| crystal | symmetry | experiment | functional | remark | formation energy per atom [eV/atom] |
|---|---|---|---|---|---|
| Nb2C (niobium carbide) | #58 | Nb2C (phase not stated): formation enthalpy -45.4 kcal/mol (298 K) | DFT (r2SCAN) | - | -0.62 |
| CsRbLi2Cl4 (cesium rubidium lithium chloride) | #38 | - | rSCAN | doubtful: it includes the strain energy of another functional's geometry | -2.14 |
| Rh2CuGe (rhodium copper germanide) | #123 | - | DFT (r2SCAN) | - | -0.30 |
| Mg4HgZnO6 (magnesium mercury zinc oxide) | #12 | - | DFT (PBEsol) | - | -2.04 |
| Pb2CaSbBr2Cl | #123 | - | MS1 | - | -0.99 |
| CdHgZn2Te2Se2 | #8 | - | PET-OMat-S (machine-learned potential) | - | -0.45 |
| MgHgZn3Te5 (magnesium mercury zinc telluride) | #160 | - | MACE-MPA-0 (machine-learned potential) | - | -0.50 |
| NaHSe | #5 | NaHSe (phase not stated): formation enthalpy -27.8 kcal/mol (298 K) | DFT (PBEsol) | - | -0.57 |
| Y4Si2N | #139 | - | DFT (PBEsol) | - | -0.98 |
| W2GaC | P63/mmc | - | hybrid DFT (HSE06) | - | 0.09 |
| CuGe2Sb3 | #44 | - | PET-MAD-S 1.6 (machine-learned potential) | - | 0.08 |
| InAl4As3Bi2 | #44 | - | LAK | doubtful: it includes the strain energy of another functional's geometry | -0.23 |
| Ta10SiGe | #12 | - | DFT (r2SCAN) | - | -0.13 |
| FrK4Br5 (francium potassium bromide) | #71 | - | r2SCAN+D3(BJ) | - | -2.11 |
| TiV4AlC2 (titanium vanadium aluminum carbide) | #187 | - | hybrid DFT (HSE06) | - | -0.52 |
| Y4Zr4PbSb3 (yttrium zirconium lead antimonide) | #107 | - | hybrid DFT (HSE06) | - | -0.88 |
| Nb2CN | #156 | - | DFT (r2SCAN) | - | -0.48 |
| BaLaNiO4 (barium lanthanum nickel oxide) | #107 | - | DFT (PBEsol) | - | -2.38 |
| BaCaMg2 | P4/mmm | - | DFT (r2SCAN) | - | -0.02 |
| ScAl3N4 (scandium aluminum nitride) | #6 | - | PET-MAD-S 1.6 (machine-learned potential) | - | -1.66 |
| Cu2Ti4SbP5 | Fmm2 | - | hybrid DFT (HSE06) | - | -0.59 |
| HfTa2V3N6 | P-6m2 | - | DFT (r2SCAN) | - | -1.26 |
| In4Al3NP6 | R3m | - | SevenNet-0 (machine-learned potential) | - | -0.24 |
| FrCsAgGaF6 | F-43m | - | r2SCAN+D3(BJ)-ATM | - | -2.70 |